4H-SiC, Ta_{C} defect, 2a site, 4-fold coordinated by Si, average neighbour distance 1.89 Å, at the chemical potentials giving the lowest formation energy, μ_Ta = -0.98 eV and μ_C = -0.39 eV referenced to the elements by r²SCAN with HSE06 band edges (remark: not converged with the cell's size; not checked against measurements) -> defect formation energy at the valence band maximum (q = +2) 6.41 eV, defect formation energy at the valence band maximum (q = +1) 7.77 eV, defect formation energy at the valence band maximum (q = -1) 13.18 eV, midgap formation energy 9.34 eV
ordered Sc₀.₁₂₅Al₀.₈₇₅N in Cm, No. 8, Niᵢ defect, ordered alloy, elemental reference states for all atomic chemical potentials by HSE06 (remark: a lower state may be missing; a hybrid suits this metal reservoir poorly; not checked against measurements) -> defect formation energy at the valence band maximum (q = -2) 14.14 eV
ferroelectric orthorhombic ZrO₂, Kᵢ defect, at the chemical-potential limit giving the lowest formation energy, Δμ(K) = -0.1 eV (elemental reference) by r²SCAN with HSE06 band edges + a polaron self-interaction correction (remark: a lower state may be missing; not checked against measurements) -> defect formation energy at the valence band maximum (q = 0) 6.80 eV
alpha-Si₃N₄, Feᵢ defect, at the chemical-potential limit giving the lowest formation energy, Δμ(Fe) = 0 eV (elemental reference) by r²SCAN with HSE06 band edges (remark: a lower state may be missing; not checked against measurements) -> defect formation energy at the valence band maximum (q = +2) -1.68 eV, defect formation energy at the valence band maximum (q = +1) 0.12 eV, defect formation energy at the valence band maximum (q = 0) 4.84 eV, defect formation energy at the valence band maximum (q = -1) 9.78 eV, defect formation energy at the valence band maximum (q = -2) 14.46 eV, defect formation energy at the valence band maximum (q = -3) 19.73 eV